DFT results

compound & system & functional & P-O Wiberg bond order (bond to the leaving group) \\
\hline
first intermediate in the aqueous cleavage of the P-O bond of PO(OH)2-OPO(OH)2 (a cluster model of phosphosilicate glass) by HF with H3O⁺ & 3 further explicit waters, etchant at 1 mol/L, its parts already together, associative path; at this point: adduct & ωB97M-V/SMD//B3LYP-D4 & 0.40 \\